Computed values

the reaction Ir(EtCp)(chd)* → Ir(cyclo[CH2CHCHCHCHCH])(EtCp)* + H* on Ir(100) (chd: 1,3-cyclohexadiene) was studied in harmonic transition-state theory on r²SCAN+rVV10//rev-vdW-DF2 (remark: the same calculation in rev-vdW-DF2 missed its lab check on barriers; an adsorbed state has a lower form, perhaps behind a barrier), where its log10 of the forward rate constant in s⁻¹ (200 °C) equals 6.7, its log10 of the forward rate constant in s⁻¹ (300 °C) equals 7.8 and its log10 of the forward rate constant in s⁻¹ (400 °C) equals 8.5.